Relaxed structures from a DFT study of CH3CH2I adsorbed on Mo(110) precovered with 10.7 CO per nm²

They can include metastable forms and reference structures, such as a clean host or a free molecule. Learned potentials proposed many of the starting structures, and made any amorphous part.

A slab (C14H5IMo64O12), relaxed in rev-vdW-DF2 with the first 32 atoms held:
96
Lattice="10.9074 0 0 -3.6358 10.2836 0 0 0 25" pbc="T T F"
Mo 0 0 6
Mo 2.727 0 6
Mo 5.454 0 6
Mo 8.181 0 6
Mo -0.909 2.571 6
Mo 1.818 2.571 6
Mo 4.545 2.571 6
Mo 7.272 2.571 6
Mo -1.818 5.142 6
Mo 0.909 5.142 6
Mo 3.636 5.142 6
Mo 6.363 5.142 6
Mo -2.727 7.713 6
Mo 0 7.713 6
Mo 2.727 7.713 6
Mo 5.454 7.713 6
Mo 0.909 1.285 8.226
Mo 3.636 1.285 8.226
Mo 6.363 1.285 8.226
Mo 9.089 1.285 8.226
Mo 0 3.856 8.226
Mo 2.727 3.856 8.226
Mo 5.454 3.856 8.226
Mo 8.181 3.856 8.226
Mo -0.909 6.427 8.226
Mo 1.818 6.427 8.226
Mo 4.545 6.427 8.226
Mo 7.272 6.427 8.226
Mo -1.818 8.998 8.226
Mo 0.909 8.998 8.226
Mo 3.636 8.998 8.226
Mo 6.363 8.998 8.226
Mo 2.698 0.003 10.421
Mo 1.805 2.568 10.443
Mo 4.534 2.559 10.434
Mo 3.641 5.14 10.447
Mo 6.354 5.14 10.441
Mo 0.928 5.157 10.437
Mo 0.019 7.74 10.447
Mo 2.763 7.717 10.44
Mo 5.457 7.704 10.432
Mo 8.174 7.707 10.448
Mo 5.45 -0.001 10.479
Mo 8.201 0.024 10.483
Mo -0.902 2.565 10.468
Mo 7.266 2.57 10.495
Mo 9.088 5.135 10.473
Mo 7.27 10.282 10.461
Mo 8.179 3.871 12.625
Mo 0.88 8.991 12.579
Mo 0.928 1.306 12.701
Mo 3.665 1.347 12.67
Mo 6.383 1.326 12.707
Mo 9.106 1.258 12.695
Mo -0.025 3.808 12.696
Mo 2.737 3.879 12.663
Mo 5.485 3.924 12.67
Mo -0.915 6.397 12.686
Mo 1.79 6.372 12.682
Mo 4.556 6.432 12.702
Mo 7.276 6.466 12.698
Mo -1.792 8.999 12.686
Mo 3.61 8.962 12.68
Mo 6.398 9.027 12.685
C -1.819 5.449 14.266
C 2.516 9.222 14.351
C 1.764 0.906 14.518
C 4.452 1.5 14.521
C 0.981 6.298 14.549
C 6.452 9.88 14.512
C 0.035 3.1 14.593
C 5.677 4.447 14.622
C 3.904 6.874 14.574
C 6.789 7.151 14.556
C -1.227 8.441 14.553
C 2.802 3.978 14.717
I 7.775 1.96 15.102
O 8.865 5.162 15.395
O 1.998 9.239 15.41
O 1.932 0.822 15.667
O 4.644 1.578 15.67
O -0.028 2.937 15.743
O 0.786 6.239 15.693
O 3.756 6.965 15.725
O 6.716 7.289 15.706
O -1.065 8.284 15.691
O 6.554 10.09 15.659
O 5.761 4.591 15.771
O 2.823 4.003 15.868
H 4.346 9.884 16.562
C 7.643 0.568 16.941
H 6.56 0.602 17.097
H 9.551 1.213 17.748
C 8.486 1.192 18.009
H 8.151 2.205 18.272
H 8.376 0.567 18.914

A slab (C14H5IMo64O12), relaxed in rev-vdW-DF2 with the first 32 atoms held:
96
Lattice="10.9074 0 0 -3.6358 10.2836 0 0 0 25" pbc="T T F"
Mo 0 0 6
Mo 2.727 0 6
Mo 5.454 0 6
Mo 8.181 0 6
Mo -0.909 2.571 6
Mo 1.818 2.571 6
Mo 4.545 2.571 6
Mo 7.272 2.571 6
Mo -1.818 5.142 6
Mo 0.909 5.142 6
Mo 3.636 5.142 6
Mo 6.363 5.142 6
Mo -2.727 7.713 6
Mo 0 7.713 6
Mo 2.727 7.713 6
Mo 5.454 7.713 6
Mo 0.909 1.285 8.226
Mo 3.636 1.285 8.226
Mo 6.363 1.285 8.226
Mo 9.089 1.285 8.226
Mo 0 3.856 8.226
Mo 2.727 3.856 8.226
Mo 5.454 3.856 8.226
Mo 8.181 3.856 8.226
Mo -0.909 6.427 8.226
Mo 1.818 6.427 8.226
Mo 4.545 6.427 8.226
Mo 7.272 6.427 8.226
Mo -1.818 8.998 8.226
Mo 0.909 8.998 8.226
Mo 3.636 8.998 8.226
Mo 6.363 8.998 8.226
Mo 8.164 0.017 10.432
Mo 6.376 5.157 10.426
Mo -2.706 7.703 10.44
Mo 0.003 7.703 10.427
Mo 2.729 7.704 10.448
Mo 5.475 7.745 10.447
Mo 1.831 10.273 10.438
Mo 0.007 0.018 10.49
Mo 2.752 0.007 10.452
Mo 1.809 2.574 10.485
Mo 4.536 2.563 10.468
Mo 7.266 2.569 10.455
Mo 9.976 2.591 10.457
Mo 0.899 5.12 10.475
Mo 3.628 5.141 10.47
Mo 9.089 5.136 10.457
Mo 0.916 1.253 12.606
Mo 3.627 1.28 12.627
Mo 6.347 8.978 12.61
Mo 6.352 1.274 12.687
Mo 9.074 1.262 12.7
Mo 0.004 3.84 12.683
Mo 2.69 3.806 12.689
Mo 5.411 3.812 12.675
Mo -0.903 6.396 12.676
Mo 1.811 6.445 12.694
Mo 4.505 6.377 12.691
Mo 7.261 6.443 12.693
Mo -1.782 8.99 12.657
Mo 0.945 9.005 12.69
Mo 3.639 8.989 12.657
Mo 8.152 3.855 12.756
C 4.553 2.886 14.267
C 9.699 0.466 14.431
C 9.078 3.156 14.441
C 7.015 4.454 14.402
C 6.607 7.248 14.434
C 1.261 7.129 14.534
C 0.659 9.87 14.494
C 4.126 5.824 14.596
C -1.517 6.409 14.619
C -2.139 9.344 14.613
C 6.855 1.161 14.666
C 3.808 8.66 14.667
I 1.322 4.012 15.155
O 4.315 2.636 15.403
O 6.78 4.555 15.546
O 9.855 0.221 15.565
O 9.27 3.037 15.594
O 6.441 7.503 15.561
O 0.58 10.151 15.623
O 4.03 5.631 15.738
O 1.146 7.291 15.685
O 6.982 1.199 15.812
H 2.168 1.536 15.836
O -1.688 6.36 15.764
O 3.842 8.583 15.817
O -2.228 9.42 15.765
H 0.457 1.781 16.404
C 1.481 2.164 16.409
H 3.004 3.015 17.704
C 2.004 2.566 17.761
H 1.321 3.249 18.286
H 2.084 1.646 18.366

A slab (C14H5IMo64O12), relaxed in rev-vdW-DF2 with the first 32 atoms held:
96
Lattice="10.9074 0 0 -3.6358 10.2836 0 0 0 25" pbc="T T F"
Mo 0 0 6
Mo 2.727 0 6
Mo 5.454 0 6
Mo 8.181 0 6
Mo -0.909 2.571 6
Mo 1.818 2.571 6
Mo 4.545 2.571 6
Mo 7.272 2.571 6
Mo -1.818 5.142 6
Mo 0.909 5.142 6
Mo 3.636 5.142 6
Mo 6.363 5.142 6
Mo -2.727 7.713 6
Mo 0 7.713 6
Mo 2.727 7.713 6
Mo 5.454 7.713 6
Mo 0.909 1.285 8.226
Mo 3.636 1.285 8.226
Mo 6.363 1.285 8.226
Mo 9.089 1.285 8.226
Mo 0 3.856 8.226
Mo 2.727 3.856 8.226
Mo 5.454 3.856 8.226
Mo 8.181 3.856 8.226
Mo -0.909 6.427 8.226
Mo 1.818 6.427 8.226
Mo 4.545 6.427 8.226
Mo 7.272 6.427 8.226
Mo -1.818 8.998 8.226
Mo 0.909 8.998 8.226
Mo 3.636 8.998 8.226
Mo 6.363 8.998 8.226
Mo -0.011 0.028 10.441
Mo -1.808 5.122 10.434
Mo 0.009 7.691 10.406
Mo 2.723 7.704 10.443
Mo 5.442 7.743 10.418
Mo 1.821 10.273 10.439
Mo 2.732 0 10.482
Mo 8.171 0.01 10.457
Mo 1.825 2.59 10.465
Mo 4.545 2.564 10.475
Mo 7.268 2.564 10.462
Mo 9.99 2.583 10.475
Mo 0.898 5.117 10.469
Mo 3.63 5.14 10.464
Mo 6.388 5.175 10.45
Mo -2.721 7.726 10.485
Mo 3.639 1.274 12.644
Mo -0.887 6.438 12.642
Mo 7.247 6.418 12.603
Mo -1.795 8.957 12.598
Mo 0.904 1.263 12.674
Mo 6.371 1.297 12.713
Mo 9.083 1.279 12.72
Mo 2.7 3.83 12.671
Mo 5.411 3.828 12.692
Mo 0.027 3.872 12.69
Mo 4.511 6.397 12.676
Mo 1.845 6.467 12.674
Mo 0.945 9.027 12.679
Mo 3.632 9.017 12.673
Mo 6.343 8.969 12.68
Mo 8.183 3.88 12.761
C 1.72 0.441 14.32
C 4.624 2.866 14.299
C 7.123 4.653 14.361
C 6.995 8.163 14.41
C 9.86 0.633 14.473
C 9.113 3.313 14.475
C 0.974 9.885 14.51
C 7.029 1.226 14.644
C 4.377 5.854 14.625
C -1.198 6.633 14.644
C 1.634 7.248 14.551
C 4.188 8.71 14.611
I 1.386 4.172 15.156
O 1.935 0.008 15.395
O 4.374 2.617 15.431
O 6.922 4.875 15.497
O 7.192 7.915 15.534
O 10.023 0.475 15.623
O 9.326 3.217 15.623
O 1.003 10.134 15.646
O 1.63 7.412 15.705
O 7.18 1.267 15.789
O 4.292 5.668 15.765
O -1.294 6.661 15.795
O 4.33 8.648 15.758
H 0.589 1.938 16.526
H 2.391 2.151 16.674
C 1.406 2.61 16.795
C 1.203 3.38 18.07
H 0.23 3.89 18.101
H 2.003 4.11 18.256
H 1.221 2.651 18.899
